Pb7SSe4Te2 [R-3m] | DFT-r2SCAN (remark: doubtful) | hole mass (harmonic mean over directions) 0.143 m_e
TbPtSb [F-43m] | BEEF-vdW | volume 25.0 Å³ per atom
C3H9ClSi [No. 11], at 4 GPa | HSE06+D3 | lattice constant a 5.724 Å | lattice constant b 7.011 Å | lattice constant c 6.095 Å | density 1.476 g/cm³ | mean distance to the nearest neighbour 1.212 Å
Ba2La2O5 [No. 123] | DFT-HSE06 (remark: doubtful: the cell is unstable against strain in DFT) | elastic constant C11 103.7 GPa | elastic constant C12 122.7 GPa | elastic constant C13 60.27 GPa | elastic constant C33 89.66 GPa | elastic constant C44 19.24 GPa
Sr2GeO2S2 [No. 12] | HSE12s | computed band gap 3.42 eV
Zr2RhCu3Al2 [P3m1] | DFT-PBEsol | volume 15.4 Å³ per atom
Ir8Ni [No. 139], at 15 GPa | DFT-r2SCAN | lattice constant a 8.003 Å | lattice constant c 3.776 Å | density 21.92 g/cm³ | mean distance to the nearest neighbour 2.663 Å | shortest distance from Ni to its first shell of neighbours 2.662 Å | longest distance from Ni to its first shell of neighbours 2.668 Å
Pb2HgSnTe4 [No. 160] | AM05 (remark: doubtful: it includes the strain energy of another functional's geometry) | energy of formation -0.29 eV per atom
Ca2NbBiO6 [No. 146] | MACE-MPA-0 (machine-learned potential) | bulk modulus 91 GPa
Sr2Si3 [No. 63], -1.2% isotropic strain within the (001) plane | DFT-PBEsol | computed band gap 0.00 eV
HfCu2 [No. 139] | DFT-PBEsol | volume 14.6 Å³ per atom
Mg4RhPdGe2 [No. 187] | PET-OMat-S (machine-learned potential) | energy of formation -0.46 eV per atom
C7H4Br2O [P21/m], +3% biaxial strain in the (010) plane | DFT (LDA) | mean electron mass 4.31 electron masses
CCl4 [I-42m] | r²SCAN+D3(BJ) | computed smallest direct gap 4.641 eV
RbLiMoO4 [P31c], +1% biaxial strain in the (0001) plane | DFT-PBEsol | energy relative to the unstrained cell 0.236 meV/atom | mean in-plane stress, positive in tension 0.432 GPa
SrCu [No. 194] | HSEsol | volume 30.9 Å³ per atom